{"formula": "OH-terminated monoclinic ZrO2(001) (7.5 bridging OH nm⁻²)", "case": "band of the O-H stretch of hydrogen-bonded OH bonded to two Zr (the lower in wavenumber of 2 such; one mode per cell) at the reacting site after the step O-H* + SiMe3(NMe2) → O-SiMe3* + HNMe2, 1.1 nm² cell", "xc": "DFT (PBEsol)", "remark": "not checked against measurements; the product may have lower forms", "infrared intensity (per cell, field normal to the surface) [km/mol]": 3.5}
{"formula": "amorphous InGaZnO4 surface with 6.9 OH groups per nm²", "case": "band of the bend of OH bonded to Ga and In (mixed with the Si-O stretch of O bonded to Ga and Si; one mode per cell) at the reacting site after the step O-H* + O-SiH3* → (O)2SiH2* + H2 (earlier: SiH3(NiPr2) binds at O-H and loses NiPr2 as HNiPr2), 1.2 nm² cell", "xc": "rev-vdW-DF2", "remark": "not checked against measurements; one small patch, and a learned potential made the glass; the product may have lower forms", "infrared intensity (per cell, field normal to the surface) [km/mol]": 0.0}
{"formula": "hydroxylated α-cristobalite SiO2(101) (single silanols, 4.9 OH/nm²)", "case": "band of the rock of CH3 bonded to Si (the 3rd highest in wavenumber of 3 such; one mode per cell) at the reacting site before the step O-SiMe3* + Al2Me6 → O-Al2Me5* + SiMe4 (earlier: SiMe3(NMe2) binds at O-H and loses NMe2 as HNMe2), 1.6 nm² cell", "xc": "rev-vdW-DF2", "remark": "not checked against measurements", "infrared intensity (per cell, field normal to the surface) [km/mol]": 0.0}
{"formula": "otherwise hydrogen-terminated Si(110) surface", "case": "band of the symmetric Ga-Cl stretch of Cl bonded to Ga (mixed with the Si-Ga stretch of Ga bonded to two Cl and Si; motion of the slab's own bonds; one mode per cell) at the reacting site after the step GaCl3(g) → GaCl2* + Cl* (at two bonded surface atoms (bare Si and bare Si)), 1.3 nm² cell", "xc": "DFT (PBEsol)", "remark": "not checked against measurements; the product may have lower forms; less sure, as it couples to atoms that were held", "infrared intensity (per cell, field normal to the surface) [km/mol]": 12}
{"formula": "hydroxylated (-111) face of monoclinic-phase HfO2 with singly coordinated OH at 2.3 nm⁻² and bridging OH at 2.3 nm⁻²", "case": "band of the antisymmetric Hf-O stretch of O bonded to two Hf and Ru (mixed with the antisymmetric Hf-O stretch of O bonded to three Hf and Ru; Ru-C stretch of CH bonded to two C and Ru; one mode per cell) at the reacting site after the step O-H* + RuCp2 → O-Ru(C5H5)* + CpH, 1.3 nm² cell", "xc": "rev-vdW-DF2", "remark": "not checked against measurements; the product may have lower forms; less sure, as it couples to atoms that were held", "infrared intensity (per cell, field normal to the surface) [km/mol]": 3.1}
{"formula": "hydroxylated hexagonal La2O3(0001), with 10.0 OH per nm²", "case": "band of the Hf-O stretch of OH bonded to Hf and two La (mixed with the skeletal bend at La bonded to eight O; one mode per cell) at the reacting site before the step O-HfCl3* + H2O → O-HfCl2(OH)* + HCl (earlier: HfCl4 binds at O-H and loses Cl as HCl), 1.2 nm² cell", "xc": "DFT (PBEsol)", "remark": "not checked against measurements; one of several forms of this termination", "infrared intensity (per cell, field normal to the surface) [km/mol]": 2.1}
{"formula": "clean (110) surface of molybdenum", "case": "band of the in-plane vibration of H bonded to three Mo (the lower in wavenumber of 2 such; one mode per cell) at the reacting site before the step F* + H* → HF (earlier: HF dissociates at a bond to H), 1.1 nm² cell", "xc": "rev-vdW-DF2", "remark": "not checked against measurements", "infrared intensity (per cell, field normal to the surface) [km/mol]": 0.1}
{"formula": "clean (111) surface of iridium", "case": "band of the bend of CH bonded to two C and Ru (mixed with the C-C stretch of CH bonded to two C and Ru; the 3rd highest in wavenumber of 5 such; 5 modes per cell) at the reacting site after the step Ru(EtCp)2 → C14H17Ru* + H* (Ru(EtCp)2 dissociates at a C-H bond of an ethyl's CH3), 1.0 nm² cell", "xc": "rev-vdW-DF2", "remark": "not checked against measurements; the product may have lower forms", "infrared intensity (per cell, field normal to the surface) [km/mol]": 2.9}